[MS-B86bl] orthorhombic V12Ga3Sn (Pmmm, orthorhombic): D(E) averaged from about 0.4 eV below to about 0.4 eV above EF = 1.297 states/eV per atom
[DFT (r2SCAN)] tetragonal Mo2CoNi (I4/mmm, tetragonal), neutral interstitial B (B(i)), 32-atom supercell: D(E) averaged from about 0.4 eV below to about 0.4 eV above EF = 0.681 states/eV per atom, spin polarization near the Fermi level = 23.50 %, total magnetic moment per cell = 9.826 Bohr magnetons, max. atomic spin moment ms = 1.396 Bohr magnetons
[r2SCAN+SOC] trigonal MgY2Rh3 (P-3m1, trigonal): D(E) averaged from about 0.4 eV below to about 0.4 eV above EF = 0.337 states/eV per atom
[v2-sregTM] orthorhombic MgH2OCl2 (Pnma, orthorhombic), (001) facet, 16.9 Å thick layer: calculated band gap = 2.13 eV
[HISS] NiBiSe (P213), (001) surface, 6.1 Å film (remark: doubtful: it includes the strain energy of another functional's geometry): surface energy per unit area = 0.38 J/m²
[DFT-PBEsol] CaLaAl2Si2 (P-3m1): D(E) averaged from about 0.4 eV below to about 0.4 eV above EF = 0.442 states/eV per atom
[DFT (LDA)] rhombohedral Pt2CuIn4 (R-3m, rhombohedral), (10-11) facet, 3.7 Å thick layer (remark: doubtful: it includes the strain energy of another functional's geometry): surface energy per unit area = 0.90 J/m²
[DFT (r2SCAN)] TiCoGeSi (Pmn21), (100) surface, 5.7 Å film: surface energy per unit area = 1.51 J/m²
[MS0] tetragonal LaRhBN (P4/nmm, tetragonal), (001) facet, 7.5 Å thick layer (remark: doubtful: it includes the strain energy of another functional's geometry): surface energy per unit area = 0.94 J/m²
[DFT (LDA)] FrRb2Br3 (P-3m1), neutral Fr-on-Rb antisite, 24-atom cell: calculated largest energy gap near the Fermi level = 3.870 eV, calculated occupied-unoccupied gap = 3.870 eV
[hybrid DFT (HSE06)] tetragonal Zn2OS (I-42d, tetragonal), (110) facet, 8.7 Å thick layer: surface energy per unit area = 0.61 J/m²
[DFT (r2SCAN)] cubic VMnFeGa (F-43m, cubic) (remark: doubtful): a = 5.970 Å, ρ = 7.224 g cm⁻³, average nearest-neighbor distance = 2.585 Å, minimum atomic pair distance r_min = 2.585 Å
[MS-PBEl] trigonal Cs2NaVI6 (P-3m1, trigonal) (remark: doubtful: the run may have ended in a false, metastable or unconverged electronic or spin state): D(E) averaged from about 0.4 eV below to about 0.4 eV above EF = 0.345 states/eV per atom, spin polarization near the Fermi level = 90.35 %, max. atomic spin moment ms = 2.035 Bohr magnetons
[DFT (r2SCAN)] Ba4Au2AsP (P2/m), S substituting for P, 1 in 4: energy of substitution = -2.11 eV
[DFT-PBEsol] cubic Nb9Mo7 (Pm-3m, cubic), Hf dopant on a Mo site (HfMo) (site 2 of 3), substitution level 1/14: D(E) averaged from about 0.4 eV below to about 0.4 eV above EF = 0.829 states/eV per atom
[N12] SrGeF6 (Fm-3m), (110) surface, 8.9 Å film: electron affinity (EA) = 3.16 eV
[DFT (LDA)] TiCu6GeSe8 (I-4m2), P substituting for Se (next to 3 Cu and 1 Ti), 1 in 16: D(E) averaged from about 0.4 eV below to about 0.4 eV above EF = 0.553 states/eV per atom
[r2SCAN+rVV10] SrCaPb2Te4 (P2/m), Al substituting for Pb (site 1 of 2), 1 in 8: total magnetic moment per cell = 1 Bohr magnetons, max. atomic spin moment ms = 0.389 Bohr magnetons
[DFT-PBEsol] monoclinic Ti2NbC (C2/m, monoclinic), (010) facet, 10.6 Å thick layer: calculated band gap = 0.00 eV
[hybrid DFT (HSE06)] MnNiS4 (C2/m): max. atomic spin moment ms = 3.280 Bohr magnetons
[DFT (r2SCAN)] trigonal Sc3NiAu2 (P-3m1, trigonal): a = 4.679 Å, c-axis length = 11.56 Å
[PET-OMat-S (machine-learned potential)] rhombohedral Ni2AuIn4 (R-3m, rhombohedral), (10-11) facet, 7.2 Å thick layer: surface energy per unit area = 0.65 J/m²
[DFT (r2SCAN)] YCu4Ga8 (C2/m): a = 10.16 Å, unit-cell parameter b = 8.720 Å, c-axis length = 5.216 Å
[DFT (r2SCAN)] cubic Ag3VTe4 (P-43m, cubic), Bi dopant on a Te site (Bi(Te)), substitution level 1/16 (remark: doubtful): energy of substitution = 1.49 eV
[DFT (LDA)] monoclinic Ti2VSn2S10 (C2/m, monoclinic), two-dimensional structure, 1-layer-thick film: work function Φ = 6.06 eV
[hybrid DFT (HSE06)] rhombohedral Ti2Ru3Sb2 (R3m, rhombohedral), (11-20) facet, 10.9 Å thick layer: ionisation energy = 4.17 eV
[hybrid DFT (HSE06)] cubic AcSCl (F-43m, cubic), (110) facet, 17.2 Å thick layer: calculated lowest direct bandgap = 4.208 eV
[DFT-PBEsol] HfNbCSn (P63mc), (11-20) surface, 8.1 Å film: work function Φ = 3.84 eV
[DFT-PBEsol] FeNi2Pt4 (Immm): ρ = 16.95 g cm⁻³, average nearest-neighbor distance = 2.628 Å, a = 2.690 Å, unit-cell parameter b = 3.670 Å, c-axis length = 18.93 Å, average distance between Ni and its 12 nearest neighbours = 2.660 Å
[hybrid DFT (HSE06)] monoclinic Sc6Sb5Se (C2/m, monoclinic): D(E) averaged from about 0.4 eV below to about 0.4 eV above EF = 0.214 states/eV per atom
[DFT-PBEsol] rhombohedral Ga13C2 (R-3m, rhombohedral): formation enthalpy = 0.21 eV per atom
[HSE12s] triclinic CsSnGaF6 (P1, triclinic): calculated largest energy gap near the Fermi level = 5.644 eV, calculated occupied-unoccupied gap = 5.644 eV